Calculated properties

With PBEsol, we obtain for monoclinic K2H2Te (C2/c) (remark: doubtful) a harmonic mean of the directional hole effective masses of 3.227 m0.
Calculations on rhombohedral CdMg3S3Se (R3m) with SOGGA yield a harmonic mean of the directional hole effective masses of 0.494 m0.
With PBEsol, we obtain for rhombohedral NaScAg2Cl6 (R3) a harmonic mean of the directional hole effective masses of 2.129 m0, a polycrystalline shear modulus in the Voigt-Reuss-Hill approximation of 8.17 GPa, a Young's modulus (Voigt–Reuss–Hill average) of 22.69 GPa, a C11 of 47.49 GPa and a C12 of 31.08 GPa.
Calculations on tetragonal NaLiSeO4 (I-4) with r2SCAN (remark: doubtful) yield a harmonic mean of the directional hole effective masses of 7.919 m0.
With PBEsol, we obtain for ScTaN2O (Ima2) a harmonic mean of the directional hole effective masses of 0.389 m0, a polycrystalline shear modulus in the Voigt-Reuss-Hill approximation of 111.7 GPa, a Young's modulus (Voigt–Reuss–Hill average) of 288.4 GPa, a Voigt-Reuss-Hill Poisson ratio ν_VRH of 0.291 and a longitudinal acoustic velocity (polycrystalline average) of 6.958 km s⁻¹.
Calculations on tetragonal ScInAl2N4 (P-4m2) with mTASK yield a harmonic mean of the directional hole effective masses of 0.977 m0.
With mBJ, we obtain for monoclinic Sn2HfSiO8 (C2/m) a harmonic mean of the directional hole effective masses of 2.005 m0.
With r2SCAN, we obtain for trigonal Sr3Mg2Cu2As4 (P-3m1) a harmonic mean of the directional hole effective masses of 0.157 m0.
Calculations on rhombohedral Al4Te2SeS (R3m) with rVV10 yield a harmonic mean of the directional hole effective masses of 0.351 m0, a polycrystalline shear modulus in the Voigt-Reuss-Hill approximation of 16.78 GPa, a Young's modulus (Voigt–Reuss–Hill average) of 42.33 GPa, a C11 of 79.90 GPa and a C12 of 22.38 GPa.
Calculations on LiYPdSn (F-43m) with MVS (remark: doubtful: the gap is so narrow that the bands may be inverted) yield a harmonic mean of the directional hole effective masses of 0.195 m0.
With HSE06, we obtain for monoclinic La2Ti2O7 (C2/m) (remark: doubtful) a harmonic mean of the directional hole effective masses of 1.498 m0.
Calculations on tetragonal ScSb2O4Cl (P4/mmm) with LDA (VWN) yield a harmonic mean of the directional hole effective masses of 0.743 m0.